With mBEEF, we obtain for the (11-20) CaTlSbCl6 surface (P312) (t_film = 3.5 Å) a CBM depth below vacuum of 4.42 eV. With rVV10, we obtain for a sheet of Bi2Sb4SeTe8 (Cm) (2 layers) (remark: doubtful) a CBM depth below vacuum of 4.63 eV. Calculations on the (100) KBH4 surface (P42/nmc) (t_film = 9.3 Å) with DFT-HSE06 yield a CBM depth below vacuum of 0.91 eV. Calculations on the (010) CuAlSSe surface (Cc) (t_film = 15.3 Å) with DFT-HSE06 yield a CBM depth below vacuum of 3.41 eV.